monoclinic ZrO2 [P21/c], Nb on Zr's site next to interstitial H, charge 0, C1 symmetry | PBEsol at r²SCAN's lattice | d(H–Nb) at the defect: 1.746 Å